Within the Wannier-Mott model (on r2SCAN's masses and permittivity), trigonal F₇In₂Tl₃ in P312, no. 149 is found to have an E_b (Wannier-Mott) of 0.407 eV and a Wannier exciton Bohr radius a_X of 5.3 Å.

Within r2SCAN, tetragonal Au₂Te₂Tl in I4/mmm, no. 139 is found to have a computed energy gap of 0.00 eV.